First-principles data

a 6-atom Cu cluster on monolayer 1T-PtSe2, lowest form found, unreacted with the surface; PBEsol (remark: the same calculation in r2SCAN+rVV10 missed its lab check; rests on an intact structure that is metastable against reacting with the surface); dissociation energy into adsorbed 3-atom and 3-atom clusters: 2.23 eV
6-atom Ir nucleus on a Cu(100) substrate, most stable configuration found, no reaction with the surface; RPBE (remark: the same calculation in r2SCAN+rVV10 missed its lab check; a larger cell may hold a lower, longer shape; rests on an intact structure that is metastable against reacting with the surface); dissociation energy into adsorbed 3-atom and 3-atom clusters: 2.05 eV
Ta_6 on ML 1T-HfS2, most stable configuration found, no reaction with the surface; rev-vdW-DF2 (remark: the same calculation in r2SCAN+rVV10 missed its lab check; a much lower form may have been missed; rests on an intact structure that is metastable against reacting with the surface); dissociation energy into adsorbed 3-atom and 3-atom clusters: 4.26 eV
Mo_6 cluster on the clean TiC(100) surface, most stable configuration found, no reaction with the surface; r2SCAN+rVV10 (remark: this method missed its lab check; rests on an intact structure that is metastable against reacting with the surface); dissociation energy into adsorbed 3-atom and 3-atom clusters: 3.15 eV
Ru_6 supported on α-cristobalite SiO2(101) at a surface NH2 coverage of 4.9 nm⁻², most stable configuration found, no reaction with the surface; r2SCAN+rVV10 (remark: this method missed its lab check; may include a change of the surface itself; rests on an intact structure that is metastable against reacting with the surface; the surface is metastable, as it has a lower form); dissociation energy into adsorbed 3-atom and 3-atom clusters: 5.09 eV